DFT results

formula	symmetry	functional	D$_{calc}$ [g/cc]	E$_{hull}$ (compound itself excluded from the hull) [meV per atom]	atomisation energy per atom [eV/atom]	DOS at the Fermi level [per eV per atom]
AgGaSn$_2$Bi$_4$	I4/mmm	r2SCAN+rVV10	9.15	174	2.75	0.51